Computed values

Within HISS, tantalum at the hafnium position in orthorhombic hafnium dioxide (space group Pca2_1, orthorhombic) (net spin 1 μB at charge -4 and 0 μB at charge -5) (remark: an unsure charge correction; such values missed their lab check) is found to have a Franck–Condon shift d_FC in charge state -4, from the geometry of charge state -5 of 0.83 eV, a Huang-Rhys parameter for charge state -4, from the relaxed geometry of charge state -5 of 25, a ħΩ (charge -4, -4/-5 configuration coordinate) of 24 meV, a Franck–Condon shift d_FC in charge state -5, from the geometry of charge state -4 of 0.80 eV, a Huang-Rhys parameter for charge state -5, from the relaxed geometry of charge state -4 of 23 and a ħΩ (charge -5, -4/-5 configuration coordinate) of 26 meV.